Calculated properties

Sr2CaZn3 in P4/mmm
functional: r²SCAN
ε_2^inter(0.5 eV): 72
ε_2^inter(0.75 eV): 35
ε_2^inter(1 eV): 15
ε_2^inter(1.25 eV): 8.7
ε_2^inter(1.5 eV): 7.1
ε_2^inter(2 eV): 11

PdAgGa4 in Fddd
functional: r²SCAN
ε_2^inter(3 eV): 13
ε_2^inter(5 eV): 4.8

CaPdAl in P-62m
functional: r²SCAN
ε_2^inter(0.5 eV): 103
ε_2^inter(0.75 eV): 54
ε_2^inter(1 eV): 27
ε_2^inter(1.25 eV): 24
ε_2^inter(1.5 eV): 16
ε_2^inter(2 eV): 9.7

La3Mg5 in Cmmm
functional: r²SCAN
ε_2^inter(3 eV): 10
ε_2^inter(5 eV): 6.2

ScNi4Ge2 in P4_2/mnm
functional: r²SCAN
ε_2^inter(0.5 eV): 91
ε_2^inter(0.75 eV): 64
ε_2^inter(1 eV): 35
ε_2^inter(1.25 eV): 34
ε_2^inter(1.5 eV): 24
ε_2^inter(2 eV): 18

La5RhZn2 in Pbam
functional: r²SCAN
ε_2^inter(3 eV): 8.7
ε_2^inter(5 eV): 5.6

Zr2PdZn16 in R3m
functional: r²SCAN
ε_2^inter(0.5 eV): 80
ε_2^inter(0.75 eV): 57
ε_2^inter(1 eV): 35
ε_2^inter(1.25 eV): 27
ε_2^inter(1.5 eV): 24
ε_2^inter(2 eV): 19

NbFe4Si2 in P4_2/mnm
functional: r²SCAN
ε_2^inter(0.5 eV): 68
ε_2^inter(0.75 eV): 45
ε_2^inter(1 eV): 37
ε_2^inter(1.25 eV): 32
ε_2^inter(1.5 eV): 29
ε_2^inter(2 eV): 24